Calculations on the second intermediate in the aqueous cleavage of the Ti-N bond of TiF3-NHTi(OH)3 (a cluster model of the oxidised surface of a nitride of Ti) by HO2⁻ (keeping its O-O bond) (3 further explicit waters, etchant at 1 mol/L, a path on which the metal first binds the new group; at this point: with the bond whole and a new group other than water on the metal) with ωB97M-V/SMD//B3LYP-D4 yield a Wiberg bond order (WBO) of the titanium–nitrogen bond to the leaving group of 0.44, a q_IAO(central Ti) of 1.56 e and a leaving N atom charge (IAO) of -0.94 e.
Calculations on fcc Rh Σ11 (113)[1-10] symmetric tilt grain boundary containing Cr solute (one solute atom per 0.84 nm²) with RPBE (remark: only its sign in r2SCAN was checked against measurements) yield a Rice-Wang change in cleavage work per impurity atom (negative when embrittling), impurity at its minimum-energy site on either cleaved surface of -0.08 eV.
With LDA on r2SCAN+rVV10 geometries, we obtain for a free-standing (110) film of 6 cation layers cut from rutile (P42/mnm) GeO2 (2×1 cell, bare, doped with 2 Y for Ge and 1 O vacancy per 36 Å² cell, dopants in the outermost cation layer) (remark: not checked against measurements) a solution energy (taking up bixbyite Y2O3 and giving off rutile GeO2) of -0.036 eV per Y and a dopant-induced shift in the vacuum-level step ΔE_vac (dopant side minus far side) of -0.54 eV.
Calculations on the etch step (*O)SiF3 + Cl2(g) → *OCl + SiClF3(g) (Cl2 breaking the last Si-O back bond; once the site has reacted with 1 HF) on F-covered α-quartz SiO2(0001) at 9.7 F nm⁻² (1.44 nm² cell) with r2SCAN+rVV10 yield a zero-point correction to the activation barrier from the adsorbed state of -0.01 eV, a ΔZPE of the transition state relative to the separated reactants of 0.01 eV, a zero-point energy correction to the pre-reaction adsorption energy of 0.02 eV and a zero-point contribution to the reaction energy with reactants and products both at infinite separation of -0.02 eV.
Calculations on a C atom (bonded to O and Mo; one of 3 alike) of intact adsorbed Mo(CO)6 on bare Pt(111) (coverage 0.94 per nm²) with PBEsol ΔSCF on r2SCAN+rVV10 geometries (remark: not checked against measurements; at best metastable, as a reacted form is lower) yield a C 1s core-level shift (work function of the adsorbate-free surface added) with respect to C bound to O and Mo in gaseous molybdenum hexacarbonyl of -1.75 eV.
With B3LYP-D4/C-PCM, we obtain for the fourth transition state in the aqueous cleavage of the Ge-O bond of GeF3-OSi(OH)3 (a cluster model of a silicate of Ge) by acid hydrolysis with H3O⁺ (3 further explicit waters, etchant at 1 mol/L, associative path; at this point: Ge-O breaks and 2 H transfers) a Ge–O distance to the leaving group of 2.983 Å and an absolute value of the imaginary frequency of 46 cm^-1.
With rev-vdW-DF2, we obtain for atomic Ir adsorbed on Al/Ir-terminated IrAl(110) precovered with 15.6 Al per nm² (1.02 nm² cell) a change in work function due to adsorption of -0.12 eV and an ω_max of the adsorbate (harmonic) of 152 cm^-1.
Calculations on O penetration into Ru(0001) (the most weakly bound atom of an adsorbed layer of 10.5 O atoms/nm² (6 per cell), with the others left on the surface, from its most stable site on the surface to that up to 2.15 Å deep) with rev-vdW-DF2 (remark: not checked against measurements) yield an overall activation energy (no ZPE) of 3.88 eV, a ΔZPE‡ of -0.02 eV and a kinetic prefactor (300 °C) of 6.2e+12 s⁻¹.
Calculations on a pair made of a sulfur atom occupying an oxygen lattice site and an yttrium atom occupying a hafnium lattice site in monoclinic HfO2 (charge 0, spin 1/2, on the O site with 3 Hf at a mean 2.08 Å, about C1 symmetry, nucleus: O with 3 Hf at 2.11 to 2.24 Å and 1 Y at 2.32 Å, 2.92 Å from the atom with the most spin) with HSE06 hybrid DFT (remark: this charge is never the stable one) yield a ¹⁷O A_iso of -13.0 MHz, an anisotropic part b of the ¹⁷O hyperfine interaction (A∥ = a_iso + 2b) of -5.71 MHz, a ¹⁷O quadrupolar coupling constant CQ of 0.44 MHz, an asymmetry parameter η of 0.30, a Voronoi atomic spin population ρ of 0.038 electrons and a net s-electron spin within the atom's projector augmented-wave sphere of 0.002 electrons.
With HSE06 on r2SCAN geometries, we obtain for a Zn atom (bonded to 4 O; 3.92 Å from the defect) at an O vacancy (charge 0; the missing O was bonded to 1 Ga and 3 Zn; nearest metals Zn at 1.4 Å, Zn at 1.8 Å, Zn at 1.9 Å, Ga at 3.0 Å and Zn at 3.4 Å) in amorphous Ga-Zn oxide (Ga:Zn = 1:5) (remark: such values missed their lab check; a learned potential made the glass; includes a lasting rearrangement of the glass) a ⁶⁷Zn quadrupole coupling constant (C_Q) of 19.4 MHz.
With r2SCAN meta-GGA, we obtain for tetragonal (P42/nmc) ZrO2 doped with 6.25 at.% Sn (cation basis) (clamped to the polar phase's (111) plane at -2% biaxial strain, in its own lowest orientation, one quasi-random Zr30Sn2O64 cell) (remark: not checked against measurements; the tetragonal cell has distorted in this method) a calculated VBM–CBM gap (counting any defect levels) of 4.58 eV.
Calculations on an O atom (bonded to 1 In, 1 Ga and 1 Zn; to 2 In, 1 Ga and 1 Zn without the defect; 2.24 Å from the defect) at an O vacancy (charge +2; the missing O was bonded to 1 In, 1 Ga and 2 Zn; nearest metals Zn at 1.9 Å, Ga at 2.2 Å, In at 2.6 Å, Zn at 2.7 Å and Zn at 3.0 Å) in InGaZnO4 in a low-density amorphous state at 4.75 g/cm³ with r2SCAN meta-GGA (remark: not checked against measurements; a learned potential made the glass; includes a lasting rearrangement of the glass; without the cell's charged background, about 0.2 eV higher per unit of positive charge; with the core hole its sign may differ) yield an O 1s binding energy shift without final-state effects, relative to the O average in the defect-free film of -0.06 eV and an O 1s binding energy shift in the initial-state approximation, relative to the same atom without the defect of 0.01 eV.
Calculations on an ordered monolayer of the amine C4H11N (R-NH2 → RNH2*, R = butyl) on Cu(110) (clean surface) (3.72 molecules per nm², 1 per cell) with r2SCAN+rVV10 on rev-vdW-DF2 geometries (remark: not checked against measurements; a thicker slab binds a little more weakly) yield a reaction energy per molecule relative to the uncoated surface and gas-phase molecules (negative = favorable) of -1.30 eV.
Calculations on an O atom (bonded to 1 In and 3 Zn; 3.95 Å from the defect) at interstitial H (charge +1; as a hydroxyl; nearest metals Zn at 2.5 Å, In at 2.6 Å, Zn at 2.6 Å, Zn at 2.6 Å and In at 3.0 Å) in non-crystalline In-Zn oxide of metal composition In:Zn = 1:2 with LAK on r2SCAN geometries (remark: such values missed their lab check; a learned potential made the glass; includes a lasting rearrangement of the glass) yield a ¹⁷O quadrupolar coupling constant C_Q of 2.52 MHz.
Calculations on the band of the bend of SiH bonded to three Si (8 modes per cell) at the reacting site after the step Si-H* + MoCl5 → Si-MoCl4* + HCl on H-saturated Si(100)-2×1 (two H per dimer, one on each Si) (1.2 nm² cell) with r2SCAN+rVV10 (remark: not checked against measurements; the product may have lower forms) yield an IR intensity per cell with the field normal to the surface of 1.3 km/mol.
With LC-ωPBE-D3(BJ)/SMD//B3LYP-D4, we obtain for Sn–O bond scission in SnF3-OSn(OH)3, a molecular model of SnO2, via acidic hydrolysis with H3O⁺ in water (3 further explicit waters, etchant at 1 mol/L, hydrolysis) (remark: this method missed its lab check; includes the metal's uptake of water; the metal may hold too few waters; forms with a further bridge, which can be much lower, were left out) a Gibbs free energy of the reactant complex relative to the separated reactants at 25 °C of -148.2 kJ mol⁻¹, a free-energy level of the transition state relative to the separated reactants, Sn-O bond scission with H transfer, 25 °C of -82.7 kJ mol⁻¹ and a Gibbs free energy of the product complex relative to the separated reactants at 25 °C of -120.5 kJ mol⁻¹.
With r2SCAN+rVV10, we obtain for polar Pca2₁ Hf0.25Zr0.75O2 containing Ba on 3.12% of cation sites together with compensating O-site vacancies on 1.56% of O sites (stress-free, one quasi-random Zr24Hf7BaO63 cell) an effective coordination number of Ba of 7.0, a mean interatomic distance from Ba to its bonded neighbors of 2.600 Å, an effective coordination number of Zr of 6.6, a mean interatomic distance from Zr to its bonded neighbors of 2.143 Å, an effective coordination number of Hf of 6.7 and a mean interatomic distance from Hf to its bonded neighbors of 2.132 Å.
With r2SCAN meta-GGA, we obtain for an Ir atom inserted into amorphous La2O3 (charge +1, mean over cells) (remark: not checked against measurements; a learned potential made the glass; the glass settles at the lowest site, which raises the barrier) a diffusion barrier for 10 Å of travel starting at the global-minimum site of 4.11 eV.
Calculations on an ordered monolayer of the amine C18H39N (R-NH2 → RNH2*, R = octadecyl) on Re(0001) (clean surface) (4.36 molecules per nm², 2 per cell) with optB88-vdW on rev-vdW-DF2 geometries (remark: not checked against measurements) yield a reaction energy per molecule relative to the uncoated surface and gas-phase molecules (negative = favorable) of -2.98 eV.
With r2SCAN with HSE06 band edges, we obtain for silver at an interstitial site in zircon-type HfSiO4 (remark: a lower state may be missing; the carriers may be the host's own; a charge may not be stable; a further charge may be stable) a highest stable defect charge state of 3 e.
Calculations on an O atom (bonded to 2 In and 2 Ga; 3.94 Å from the defect) at interstitial H (charge -1; as H on metal; nearest metals Ga at 1.7 Å, Ga at 1.9 Å, Ga at 2.8 Å, Ga at 2.9 Å and In at 3.3 Å) in amorphous In-Ga-Zn-O (In:Ga:Zn = 3:2:1) with HSE06 on r2SCAN geometries (remark: such values missed their lab check; a learned potential made the glass; usually not the lowest form at this charge) yield a ¹⁷O quadrupolar coupling constant C_Q of 1.25 MHz.
With r2SCAN meta-GGA, we obtain for near-interfacial oxygen vacancy in the HfSiO4/Si(001) system (1.2 Å into the amorphous HfSiO4 from interface 2, the lower (001) face of Si against HfSiO4, at a site bonded to 1 Hf + 1 Si, Fermi level at the VBM of Si, against O2 molecules) (remark: one site in one model; not converged with the cell's size; a lower structure may be missing; not checked against measurements) a ΔHf (q = +2) of 6.74 eV.
With DD-PBE0 on HSE06 geometries, we obtain for the germanium–vacancy pair in cubic diamond (C) (charge 0, spin 1, about D3d symmetry) a total carbon spin population of 2.01 electrons and a total germanium spin population of -0.01 electrons.
Calculations on an O atom (neighbours Ga at 1.87 Å (which has 4 O), Ga at 1.88 Å (2 O), Zn at 1.93 Å (4 O); 2.73 Å from the defect) at an O vacancy holding one H (charge -1; as H on metal; the missing O was bonded to 2 Ga and 2 Zn; nearest metals Ga at 1.1 Å, Ga at 1.7 Å, Zn at 2.3 Å, Zn at 2.4 Å and Zn at 3.5 Å) in non-crystalline Ga-Zn oxide of metal composition Ga:Zn = 1:1 with LAK ΔSCF on r2SCAN geometries (remark: not checked against measurements; a learned potential made the glass; metals trap two of the electrons; without the cell's charged background, about 0.2 eV higher per unit of positive charge) yield a core-electron binding energy shift ΔCEBE of O 1s from the O mean in the defect-free film of -0.12 eV.
With HSE06 on r2SCAN geometries, we obtain for an O atom (bonded to 1 Ga and 2 Zn at 1.83 to 1.96 Å) in amorphous In-Ga-Zn oxide (In:Ga:Zn = 1:3:6) (defect-free, quenched sample 6) (remark: such values missed their lab check; a learned potential made the glass) a ¹⁷O quadrupolar coupling constant C_Q of 3.52 MHz.
With LAK on r2SCAN geometries, we obtain for a Zn atom (bonded to 4 O; 3.10 Å from the defect) at an O vacancy holding one H (charge +1; as H on metal; the missing O was bonded to 1 In, 1 Ga and 1 Zn; nearest metals Ga at 2.1 Å, Zn at 2.1 Å, In at 2.7 Å, Ga at 2.7 Å and Zn at 3.1 Å) in amorphous In-Ga-Zn oxide (In:Ga:Zn = 1:4:1) (remark: such values missed their lab check; a learned potential made the glass) a ⁶⁷Zn quadrupole coupling constant (C_Q) of -11.3 MHz.
Calculations on interstitial H in non-crystalline In-Si oxide of metal ratio In:Si = 14:1 (Fermi level at the conduction band minimum, against ½H2) with HISS (remark: a learned potential made the glass; not checked against measurements) yield a root-mean-square deviation of the formation energy from its site average, charge +1 of 0.19 eV and an RMS deviation of the formation energy from its site average (q = -1, q = -1 limited to hydride configurations) of 0.36 eV.
With RPBE on r2SCAN geometries, we obtain for Si-for-Mo substitution in amorphous Mo2C (mean over sites) (remark: not checked against measurements; a learned potential made the glass; some hops differ from the host atom's; only 2 sites gave a value; sites were chosen for an easy hop of the host's atom) a vacancy-hop activation energy relative to Mo self-diffusion (migration barrier difference minus binding energy) of -0.51 eV.
With r2SCAN on r2SCAN+rVV10 geometries, we obtain for the reaction Mg-O + H2 → Mg-H + H-O of one molecule with one Mg-O bond in vitreous MgSiO3 (at the bond with the lowest transition state found) (remark: barely checked against measurements; a learned potential made the glass; probably about 0.2 eV too low, to judge by coupled cluster on molecules; the search is unsure in glasses with a metal; a higher saddle may lie on the way) a ΔE‡ relative to the molecule's lowest minimum beside the bond of 0.85 eV.
With PBEsol on r2SCAN geometries, we obtain for a copper atom occupying a silicon lattice site in TiSi (No. 62) (remark: not checked against measurements) a heat of solution of copper (references: bulk Cu and bulk Si) of 1.42 eV.
With r2SCAN on HSE06 geometries, we obtain for a pair made of a fluorine atom occupying an oxygen lattice site and a nitrogen atom occupying an oxygen lattice site in cassiterite (SnO2) (charge +1, spin 1/2, about C2v symmetry, nucleus: O with 3 Sn at 2.05 to 2.09 Å, 2.9 Å from the atom with the most spin, mean of 4 alike) a ¹⁷O quadrupolar coupling constant CQ of 6.31 MHz and a Voronoi atomic spin population ρ of 0.016 electrons.
Calculations on the intermediate in the aqueous cleavage of the In-N bond of InF2(H2O)-NHIn(OH)2(H2O) (a cluster model of InN) by HCl (3 further explicit waters, etchant at 1 mol/L, its parts already together, a path on which the metal first binds the new group; at this point: with the bond whole and a new group other than water on the metal) with ωB97M-V/SMD//B3LYP-D4 yield a Wiberg bond order (WBO) of the indium–nitrogen bond to the leaving group of 0.43, a q_IAO(central In) of 1.47 e, a leaving N atom charge (IAO) of -1.01 e and a Wiberg bond index (WBI) for the new In-Cl bond of 0.64.